Simulation summary

| Crystal | Symmetry | Case | Functional | Remark | Result |
|---|---|---|---|---|---|
| F6Li2Ti | No. 136 | -1.5% biaxial strain parallel to (001) | PET-MAD-S 1.6 (machine-learned potential) | without LO-TO splitting | top zone-centre optical mode 701 cm⁻¹ |
| ordered Na0.75Li0.25S | No. 164 | -1.2% biaxial strain parallel to (0001) | vdW-DF-cx | - | hole effective mass m_h* harmonically averaged over directions 1.452 m_0 |
| In5N8Y3 | No. 35 | using the Y3Sc5N8 cell parameters | DFT-LDA | - | computed E_g^dir 1.622 eV |
| Co9LaMg2 | No. 166 | - | LAK | - | DOS near E_F (about ±0.4 eV) 0.828 states/eV per atom |
| ordered GeS0.5Se0.5 | - | free-standing 2D crystal, biaxial strain ε_∥ = -1% | optB88-vdW | - | computed bandgap energy 1.41 eV |
| SrPbZr2O6 | Pmm2 | - | MACE-MPA-0 (machine-learned potential) | without LO-TO splitting | top zone-centre optical mode 719 cm⁻¹ |
| Co2MgO4 | No. 59 | (100) biaxial strain, ε_∥ = -3.6%, ε_⊥ = 0 | DFT (r2SCAN) | doubtful | hole effective mass m_h* harmonically averaged over directions 3.072 m_0 |
| F11LaV2 | No. 140 | - | DFT (r2SCAN) | - | net magnetic moment μ 0.14 μB/atom |
| Cr3Li4Ni3O12 | No. 22 | - | PBE+U | - | a-axis length 5.637 Å; unit-cell parameter b 8.825 Å; length of lattice vector c 16.73 Å |
| Ge3Si | P-3m1 | - | AM05 | - | mean atomic volume 22.0 A^3/atom |
| Fe2NiPt | No. 25 | (010) biaxial strain, ε_∥ = -1.5%, ε_⊥ = 0 | DFT (r2SCAN) | - | net magnetic moment μ 1.70 μB/atom |
| BiK3Nb2O9 | No. 99 | - | DFT-LDA | doubtful | DOS near E_F (about ±0.4 eV) 0.163 states/eV per atom |